Q: What does HSE06 (relaxed in HSE06) give for oxygen interstitial in a-InGaZnO₄ (at a site where it rests at charge 0 as a peroxide ion, with O bonded to In at 2.22 Å, and O bonded to Ga at 1.92 Å, Ga at 2.08 Å, In at 2.39 Å) (remark: a learned potential made the glass; not checked against measurements, and a related check on crystals missed; one site in one model; includes a lasting rearrangement of the glass)?
A: The effective correlation energy U_eff is -0.25 eV.

Task: estimate the hybrid DFT (HSE06) result for a Si dangling bond (backed by three C) near the interface of SiO2 on the polar faces of 4H-SiC (0.8 Å into the 4H-SiC from interface 1, the Si face, (0001), of 4H-SiC against SiO2) (remark: one site in one model; this method failed its lab check).
Answer: U_eff (q = 0) 1.33 eV